Calculated properties

[PET-MAD-S 1.6 (machine-learned potential)] ordered NbGa0.5Al1.5 (space group #166): c44 = 90.81 GPa, ν (Hill average) = 0.232, aggregate compressional wave velocity V_P = 6.659 km s⁻¹, polycrystalline shear wave velocity = 3.933 km s⁻¹, Debye temperature from elastic constants = 520.5 K
[PBEsol] SrP (space group #12) (remark: doubtful: the average over energy may be far from the value at the Fermi level itself, and can even change the other way): electronic DOS in a window of about ±0.2 eV centered on the Fermi energy = 0.530 states/eV per atom
[GFN1-xTB (tight binding)] HfNb2MoS8 (space group #44): electronic DOS in a window of about ±0.4 eV centered on the Fermi energy = 0.712 states/eV per atom
[SG4] MgPb3Sn2S6 (space group #156), -1.5% equibiaxial strain in (0001): cell volume per atom = 23.1 Å³/atom